{"formula": "YTiO3", "sg": "R3c, no. 161", "xc": "LDA", "remark": "doubtful: it includes the strain energy of another functional's geometry", "E_form [eV atom⁻¹]": -3.56}
{"formula": "Sr2IrBiO6", "sg": "P-1, no. 2", "xc": "r2SCAN", "remark": "not the ground state; doubtful", "E_form [eV atom⁻¹]": -1.89}